Relaxed structures from a DFT study of SiH3SiH2 adsorbed on Mo(321) precovered with 3.6 N(CH3)2 per nm²

They can include metastable forms and reference structures, such as a clean host or a free molecule. Learned potentials proposed many of the starting structures, and made any amorphous part.

A slab (C8H29Mo66N4Si2), relaxed in rev-vdW-DF2 with the first 30 atoms held:
109
Lattice="9.9571 0 0 -1.9914 11.1768 0 0 0 25" pbc="T T F"
Mo 0 0 6
Mo 7.966 1.863 6
Mo 5.974 3.726 6
Mo 3.983 5.588 6
Mo 1.991 7.451 6
Mo 0 9.314 6
Mo 2.987 0.532 6.841
Mo 0.996 2.395 6.841
Mo 8.961 4.258 6.841
Mo 6.97 6.121 6.841
Mo 4.978 7.983 6.841
Mo 2.987 9.846 6.841
Mo 5.974 1.065 7.683
Mo 3.983 2.927 7.683
Mo 1.991 4.79 7.683
Mo 0 6.653 7.683
Mo 7.966 8.516 7.683
Mo 5.974 10.379 7.683
Mo 8.961 1.597 8.525
Mo 6.97 3.46 8.525
Mo 4.978 5.322 8.525
Mo 2.987 7.185 8.525
Mo 0.996 9.048 8.525
Mo -0.996 10.911 8.525
Mo 3.983 0.266 9.366
Mo 1.991 2.129 9.366
Mo 0 3.992 9.366
Mo 7.966 5.854 9.366
Mo 5.974 7.717 9.366
Mo 3.983 9.58 9.366
Mo 6.979 0.818 10.221
Mo 4.981 2.682 10.24
Mo 3.017 4.527 10.217
Mo 1.014 6.381 10.225
Mo -0.978 8.242 10.213
Mo 6.985 10.128 10.199
Mo 7.991 3.187 11.035
Mo 2.028 8.757 11.04
Mo 0.018 1.321 11.054
Mo 5.998 5.054 11.098
Mo 4.032 6.889 11.063
Mo 0.035 10.622 11.053
Mo 4.986 9.319 11.818
Mo 4.986 0.003 11.895
Mo 3.006 1.872 11.857
Mo 1.044 3.708 11.899
Mo 8.956 5.603 11.899
Mo 6.977 7.497 11.879
Mo 7.931 0.485 12.748
Mo 1.97 6.075 12.74
Mo 7.958 9.805 12.749
Mo 5.961 2.362 12.758
Mo -0.022 7.944 12.797
Mo 4.033 4.276 12.903
Mo 2.999 8.556 13.428
Mo 0.98 10.4 13.442
Mo 1.015 1 13.478
Mo 8.945 2.969 13.498
Mo 7.049 4.892 13.457
Mo 5.034 6.749 13.559
Mo 3.946 1.538 14.339
Mo 1.969 3.388 14.283
Mo 0.039 5.326 14.35
Mo 5.992 9.054 14.31
Mo 3.941 10.816 14.272
Mo 8.075 7.248 14.481
N 4.49 5.259 15.011
H 6.229 3.955 15.211
H 8.6 2.757 15.338
H 2.754 6.385 15.506
Si 0.188 2.132 15.58
H 1.218 4.51 15.575
C 5.407 4.438 15.8
H -1.377 10.115 15.861
N 5.049 0.592 15.999
C 3.528 5.786 16.001
H 0.777 8.014 15.98
N 7.158 8.542 16.024
N -0.606 6.408 16.053
H 6.756 1.848 16.16
H 4.855 3.569 16.219
H 1.411 10.462 16.332
H 3.032 4.955 16.544
H 8.116 4.775 16.623
H 5.849 4.997 16.645
C 7.858 9.71 16.584
H 4.045 6.415 16.75
C 0.339 7.323 16.714
C 6.07 1.28 16.806
H 5.94 6.981 16.766
H 7.137 10.515 16.834
C 2.201 10.976 16.901
C 8.775 5.524 17.082
C 6.347 7.943 17.094
H 1.152 6.747 17.197
H 6.666 0.54 17.375
H 5.5 8.6 17.375
H 2.796 10.21 17.435
H 5.612 1.968 17.543
H -0.168 7.905 17.504
H -1.576 9.438 17.519
H -0.373 4.997 17.62
H 3.711 0.451 17.655
H 8.198 6.1 17.827
Si 0.113 1.953 17.923
H 6.955 7.784 18.005
H 0.928 0.77 18.349
H 8.698 1.799 18.512
H 0.739 3.155 18.56

A slab (C8H29Mo66N4Si2), relaxed in rev-vdW-DF2 with the first 30 atoms held:
109
Lattice="9.9571 0 0 -1.9914 11.1768 0 0 0 25" pbc="T T F"
Mo 0 0 6
Mo 7.966 1.863 6
Mo 5.974 3.726 6
Mo 3.983 5.588 6
Mo 1.991 7.451 6
Mo 0 9.314 6
Mo 2.987 0.532 6.841
Mo 0.996 2.395 6.841
Mo 8.961 4.258 6.841
Mo 6.97 6.121 6.841
Mo 4.978 7.983 6.841
Mo 2.987 9.846 6.841
Mo 5.974 1.065 7.683
Mo 3.983 2.927 7.683
Mo 1.991 4.79 7.683
Mo 0 6.653 7.683
Mo 7.966 8.516 7.683
Mo 5.974 10.379 7.683
Mo 8.961 1.597 8.525
Mo 6.97 3.46 8.525
Mo 4.978 5.322 8.525
Mo 2.987 7.185 8.525
Mo 0.996 9.048 8.525
Mo -0.996 10.911 8.525
Mo 3.983 0.266 9.366
Mo 1.991 2.129 9.366
Mo 0 3.992 9.366
Mo 7.966 5.854 9.366
Mo 5.974 7.717 9.366
Mo 3.983 9.58 9.366
Mo 6.98 0.814 10.226
Mo 4.985 2.679 10.232
Mo 3.025 4.531 10.207
Mo 1.014 6.388 10.223
Mo -0.984 8.242 10.22
Mo 6.986 10.126 10.212
Mo 7.995 3.177 11.037
Mo 2.019 8.764 11.037
Mo 0.021 1.315 11.061
Mo 6.017 5.036 11.081
Mo 4.026 6.896 11.052
Mo 0.032 10.626 11.067
Mo 4.978 9.324 11.813
Mo 4.975 0.011 11.896
Mo 2.998 1.898 11.895
Mo 1.051 3.703 11.861
Mo 8.96 5.584 11.923
Mo 6.97 7.478 11.886
Mo 7.938 0.468 12.743
Mo 1.962 6.075 12.703
Mo 5.974 2.357 12.779
Mo -0.03 7.939 12.801
Mo 7.947 9.788 12.781
Mo 4.045 4.288 12.87
Mo 2.977 8.567 13.418
Mo 0.98 10.372 13.449
Mo 1.002 0.992 13.515
Mo 8.957 2.957 13.519
Mo 7.019 4.878 13.464
Mo 5.023 6.75 13.46
Mo 3.992 1.531 14.344
Mo 2.008 3.454 14.3
Mo 0.014 5.249 14.318
Mo 5.973 9.02 14.325
Mo 3.941 10.798 14.274
Mo 7.997 7.17 14.488
N 3.654 4.558 15.145
H 0.462 0.635 15.25
H 8.611 2.427 15.3
H 2.392 6.257 15.39
H 5.117 3.041 15.467
Si 0.297 2.274 15.651
C 3.231 5.753 15.892
N 5.014 0.465 16.014
C 4.626 3.884 16.002
N -0.739 6.228 16.049
H 4.055 6.496 15.976
H -1.419 9.883 16.002
H 0.645 7.837 16.1
N 7.038 8.38 16.068
H 5.479 4.556 16.246
H 1.365 10.328 16.243
H 6.725 1.701 16.279
H 7.881 4.64 16.508
C 7.743 9.527 16.669
H 5.859 6.765 16.77
C 0.159 7.131 16.789
C 6.01 1.12 16.88
H 4.164 3.539 16.947
H 2.923 5.47 16.919
H 7.047 10.371 16.855
C 2.13 10.828 16.858
C 8.572 5.326 17.019
C 6.21 7.747 17.106
H 0.935 6.551 17.321
H 5.327 8.369 17.356
H 2.701 10.047 17.399
H 6.576 0.36 17.451
H -0.62 4.726 17.546
H -0.402 7.702 17.55
H 3.607 0.283 17.607
H 5.529 1.793 17.617
H 8.18 9.248 17.645
H 8.015 5.895 17.783
Si 0.122 1.834 17.959
H 6.791 7.614 18.037
H 1.068 0.72 18.292
H 8.72 1.446 18.464
H 0.558 3.029 18.75

A slab (C8H29Mo66N4Si2), relaxed in rev-vdW-DF2 with the first 30 atoms held:
109
Lattice="9.9571 0 0 -1.9914 11.1768 0 0 0 25" pbc="T T F"
Mo 0 0 6
Mo 7.966 1.863 6
Mo 5.974 3.726 6
Mo 3.983 5.588 6
Mo 1.991 7.451 6
Mo 0 9.314 6
Mo 2.987 0.532 6.841
Mo 0.996 2.395 6.841
Mo 8.961 4.258 6.841
Mo 6.97 6.121 6.841
Mo 4.978 7.983 6.841
Mo 2.987 9.846 6.841
Mo 5.974 1.065 7.683
Mo 3.983 2.927 7.683
Mo 1.991 4.79 7.683
Mo 0 6.653 7.683
Mo 7.966 8.516 7.683
Mo 5.974 10.379 7.683
Mo 8.961 1.597 8.525
Mo 6.97 3.46 8.525
Mo 4.978 5.322 8.525
Mo 2.987 7.185 8.525
Mo 0.996 9.048 8.525
Mo -0.996 10.911 8.525
Mo 3.983 0.266 9.366
Mo 1.991 2.129 9.366
Mo 0 3.992 9.366
Mo 7.966 5.854 9.366
Mo 5.974 7.717 9.366
Mo 3.983 9.58 9.366
Mo 6.98 0.818 10.222
Mo 4.986 2.679 10.232
Mo 3.022 4.529 10.213
Mo 1.014 6.384 10.224
Mo -0.983 8.245 10.216
Mo 6.986 10.127 10.205
Mo 7.999 3.18 11.04
Mo 2.019 8.763 11.036
Mo 0.023 1.323 11.06
Mo 6.007 5.038 11.084
Mo 4.026 6.887 11.051
Mo 0.037 10.621 11.056
Mo 4.978 9.328 11.808
Mo 4.98 0.009 11.892
Mo 3.003 1.894 11.896
Mo 1.049 3.71 11.903
Mo 8.939 5.595 11.902
Mo 6.965 7.486 11.88
Mo 7.94 0.478 12.747
Mo 1.955 6.081 12.717
Mo 5.983 2.36 12.765
Mo -0.041 7.932 12.796
Mo 7.949 9.802 12.762
Mo 4.033 4.254 12.873
Mo 2.975 8.569 13.408
Mo 1.02 0.995 13.476
Mo 8.961 2.971 13.527
Mo 7.039 4.883 13.462
Mo 5.028 6.754 13.463
Mo 0.974 10.384 13.45
Mo 5.968 9.045 14.315
Mo 3.941 10.797 14.271
Mo 3.96 1.511 14.352
Mo 1.993 3.486 14.374
Mo 0.014 5.319 14.361
Mo 8.012 7.218 14.49
N 3.749 4.554 15.105
H 8.636 2.727 15.368
H 2.661 6.371 15.353
H 5.131 2.959 15.45
Si 0.223 2.075 15.573
H 1.193 4.558 15.659
H 4.426 6.497 15.712
C 3.519 5.837 15.78
H -1.506 10.096 15.867
N 5.034 0.464 16.015
C 4.711 3.856 15.954
H 5.615 4.484 16.127
N -0.71 6.346 16.067
H 0.683 7.945 16.05
N 7.073 8.482 16.053
H 6.76 1.687 16.256
H 1.378 10.342 16.266
H 7.917 4.769 16.587
C 7.768 9.659 16.609
C 0.231 7.239 16.763
C 6.046 1.113 16.867
H 4.27 3.59 16.934
H 3.34 5.686 16.866
H 5.986 6.843 16.86
H 7.039 10.44 16.906
C 2.157 10.832 16.87
C 8.642 5.444 17.064
C 6.303 7.854 17.14
H 1.035 6.648 17.242
H 6.613 0.349 17.432
H 5.403 8.448 17.394
H 2.731 10.045 17.4
H -0.531 4.832 17.547
H -1.62 9.383 17.516
H 3.651 0.289 17.629
H 5.581 1.792 17.608
H -0.284 7.807 17.558
Si 0.169 1.89 17.913
H 8.132 6.018 17.858
H 6.919 7.784 18.056
H 1.013 0.726 18.331
H 8.755 1.693 18.494
H 0.76 3.105 18.562

A slab (C8H29Mo66N4Si2), relaxed in rev-vdW-DF2 with the first 30 atoms held:
109
Lattice="9.9571 0 0 -1.9914 11.1768 0 0 0 25" pbc="T T F"
Mo 0 0 6
Mo 7.966 1.863 6
Mo 5.974 3.726 6
Mo 3.983 5.588 6
Mo 1.991 7.451 6
Mo 0 9.314 6
Mo 2.987 0.532 6.841
Mo 0.996 2.395 6.841
Mo 8.961 4.258 6.841
Mo 6.97 6.121 6.841
Mo 4.978 7.983 6.841
Mo 2.987 9.846 6.841
Mo 5.974 1.065 7.683
Mo 3.983 2.927 7.683
Mo 1.991 4.79 7.683
Mo 0 6.653 7.683
Mo 7.966 8.516 7.683
Mo 5.974 10.379 7.683
Mo 8.961 1.597 8.525
Mo 6.97 3.46 8.525
Mo 4.978 5.322 8.525
Mo 2.987 7.185 8.525
Mo 0.996 9.048 8.525
Mo -0.996 10.911 8.525
Mo 3.983 0.266 9.366
Mo 1.991 2.129 9.366
Mo 0 3.992 9.366
Mo 7.966 5.854 9.366
Mo 5.974 7.717 9.366
Mo 3.983 9.58 9.366
Mo 6.977 0.838 10.228
Mo 5.015 2.665 10.21
Mo 3.01 4.531 10.221
Mo 1.007 6.382 10.223
Mo -0.99 8.254 10.222
Mo 6.981 10.121 10.207
Mo 4.009 6.905 11.05
Mo 0.02 10.611 11.026
Mo 0.045 1.308 11.059
Mo 8.011 3.19 11.085
Mo 6.026 5.03 11.065
Mo 2.011 8.758 11.068
Mo 4.958 9.336 11.814
Mo 4.996 0.032 11.899
Mo 3.03 1.837 11.86
Mo 1.009 3.733 11.899
Mo -0.991 5.625 11.913
Mo 6.951 7.475 11.861
Mo 8.033 0.503 12.733
Mo 3.993 4.21 12.716
Mo 1.963 6.089 12.805
Mo -0.05 7.91 12.796
Mo 7.931 9.782 12.761
Mo 6.032 2.391 12.936
Mo 1.011 1.091 13.445
Mo 4.972 6.721 13.417
Mo 9.025 2.997 13.457
Mo 7.033 4.916 13.492
Mo 2.961 8.506 13.462
Mo 0.938 10.37 13.499
Mo 3.97 10.791 14.211
Mo 2.036 3.369 14.274
Mo 5.936 9.039 14.276
Mo 3.945 1.668 14.389
Mo 0.058 5.275 14.481
Mo 7.96 7.175 14.481
N 5.763 2.532 15.186
H 0.451 10.195 15.32
H 4.78 4.396 15.453
H 7.029 0.792 15.588
H 6.57 4.444 15.717
H 0.954 7.802 15.731
Si 1.98 10.656 15.796
C 5.63 3.83 15.852
C 6.685 1.764 16.026
H 7.644 2.314 16.147
N 1.264 4.193 16.054
N -0.694 6.504 16.07
N 6.771 8.259 16.055
H 3.587 1.106 16.151
H 2.686 5.759 16.259
H 5.394 6.658 16.309
H 8.06 9.935 16.282
H -0.078 2.571 16.356
C 0.255 7.533 16.537
C 0.671 3.149 16.915
H 5.508 3.711 16.949
C 2.246 4.946 16.854
C 5.764 7.537 16.86
H -0.271 8.448 16.854
C 7.317 9.367 16.861
H 6.249 1.572 17.025
H 7.939 5.109 16.98
H 4.899 8.188 17.088
H 3.055 4.273 17.197
H 6.511 10.06 17.175
H 1.454 2.447 17.263
C 8.648 5.898 17.256
H 0.826 7.16 17.402
H 0.192 3.587 17.809
H 1.777 5.374 17.76
H 6.188 7.195 17.823
H 7.794 8.986 17.786
H -0.533 5.46 17.906
H 8.12 6.658 17.856
Si 1.932 10.138 18.088
H 2.464 8.765 18.363
H 0.588 10.245 18.748
H 2.847 11.113 18.764

A slab (C8H29Mo66N4Si2), relaxed in rev-vdW-DF2 with the first 30 atoms held:
109
Lattice="9.9571 0 0 -1.9914 11.1768 0 0 0 25" pbc="T T F"
Mo 0 0 6
Mo 7.966 1.863 6
Mo 5.974 3.726 6
Mo 3.983 5.588 6
Mo 1.991 7.451 6
Mo 0 9.314 6
Mo 2.987 0.532 6.841
Mo 0.996 2.395 6.841
Mo 8.961 4.258 6.841
Mo 6.97 6.121 6.841
Mo 4.978 7.983 6.841
Mo 2.987 9.846 6.841
Mo 5.974 1.065 7.683
Mo 3.983 2.927 7.683
Mo 1.991 4.79 7.683
Mo 0 6.653 7.683
Mo 7.966 8.516 7.683
Mo 5.974 10.379 7.683
Mo 8.961 1.597 8.525
Mo 6.97 3.46 8.525
Mo 4.978 5.322 8.525
Mo 2.987 7.185 8.525
Mo 0.996 9.048 8.525
Mo -0.996 10.911 8.525
Mo 3.983 0.266 9.366
Mo 1.991 2.129 9.366
Mo 0 3.992 9.366
Mo 7.966 5.854 9.366
Mo 5.974 7.717 9.366
Mo 3.983 9.58 9.366
Mo 6.981 0.793 10.202
Mo 4.982 2.692 10.222
Mo 3.014 4.53 10.218
Mo 1.014 6.392 10.225
Mo -0.981 8.245 10.225
Mo 6.982 10.12 10.219
Mo 0.018 1.319 11.043
Mo 7.988 3.178 11.015
Mo 6.009 5.079 11.077
Mo 4.031 6.896 11.073
Mo 2.018 8.771 11.06
Mo 0.025 10.625 11.078
Mo 4.961 0.016 11.832
Mo 2.986 1.882 11.857
Mo 1.047 3.717 11.854
Mo -0.976 5.588 11.909
Mo 6.974 7.484 11.9
Mo 4.976 9.313 11.858
Mo 7.926 0.467 12.737
Mo 6.024 2.374 12.683
Mo 1.973 6.067 12.744
Mo -0.015 7.941 12.81
Mo 7.909 9.778 12.783
Mo 4.066 4.256 12.893
Mo 7.044 4.897 13.442
Mo 2.987 8.55 13.425
Mo 8.945 2.943 13.475
Mo 1 10.392 13.517
Mo 0.963 1.054 13.556
Mo 5.018 6.749 13.588
Mo 4.011 1.555 14.246
H -0.912 10.449 14.211
Mo 1.968 3.445 14.326
Mo 0.021 5.263 14.329
Mo 3.959 10.922 14.267
Mo 8.064 7.181 14.495
Mo 5.928 9.018 14.464
N 4.529 5.121 14.966
H 8.287 2.628 15.131
H 6.38 3.955 15.208
H 2.713 6.095 15.444
H 5.239 1 15.508
Si 0.042 2.563 15.666
Si 2.186 1.272 15.827
C 5.497 4.359 15.766
C 3.406 5.365 15.875
H 0.92 7.846 15.938
N 4.695 10.015 16.047
H 2.855 4.401 16.128
N -0.545 6.312 16.075
H 3.291 8.423 16.148
N 7.212 8.369 16.069
H -0.887 9.414 16.066
H 5.029 3.428 16.154
H 7.944 0.51 16.417
H 5.862 4.953 16.624
C 8.132 9.38 16.635
H 7.707 10.394 16.601
H 5.67 7.077 16.729
C 0.499 7.156 16.684
H 8.077 4.805 16.783
C 3.639 9.272 16.76
H 3.749 5.731 16.866
H 2.774 9.928 16.975
C 5.255 11.03 16.956
H 9.501 2.293 17.063
C 8.907 5.428 17.14
H 1.309 6.523 17.095
C 6.457 7.72 17.148
H 1.905 0.728 17.209
H 6.442 0.482 17.379
H -0.242 4.762 17.496
H 0.09 7.739 17.528
H 4.006 8.871 17.724
H -1.592 9.139 17.687
H 7.113 7.11 17.787
H 5.981 8.47 17.797
H 5.795 10.56 17.8
H 8.569 6.01 18.016
